DFT results

chalcopyrite AlCuSe2, V_Se (q = 0) defect
functional: r2SCAN
ΔM_tot per vacancy: 0.00 μ_B